DFT results

C₃H₆AgClN₄ [Pnma] by r2SCAN+rVV10 → B/G 2.19, longitudinal sound velocity 3.46 km s⁻¹, transverse sound velocity 1.85 km s⁻¹, average sound velocity 2.06 km s⁻¹, Debye characteristic temperature 279 K, minimum phonon thermal conductivity 0.82 W/m·K
La₄ON₃ [Pm3̄m] by r²SCAN (remark: metallic, and in good metals electrons carry most of the heat) → B/G 1.86, longitudinal sound velocity 5.72 km s⁻¹, transverse sound velocity 3.20 km s⁻¹, average sound velocity 3.57 km s⁻¹, Debye characteristic temperature 404 K, minimum phonon thermal conductivity 0.98 W/m·K